Computed values

| compound | space group | method | result | experiment |
|---|---|---|---|---|
| rock-salt VO | Fm-3m | PET-OMATPES (a learned potential that was trained on r2SCAN), at its own relaxed structure and not DFT's | ΔE_f -2.01 eV/atom | formation enthalpy = -431.8 kJ/mol, or -2.238 eV/atom (face-centred cubic, 298 K) |
| eta-carbide-type Ti4Ni2O | - | AM05 | polycrystalline shear modulus G 72.9 GPa; orientation-averaged Young's modulus 194 GPa; polycrystalline Poisson's ratio ν 0.329; single-crystal elastic constant C11 278 GPa; single-crystal elastic constant C12 145 GPa; single-crystal elastic constant C13 145 GPa | Ti4Ni2O (phase not stated): Young's modulus = 261.9 GPa (reaction phase in brazed joint, nanoindentation) |